{"formula": "KSrHfWO6", "sg": "F-43m, no. 216", "xc": "r2SCAN+rVV10", "magnetic moment per atom [μB/atom]": 0.0}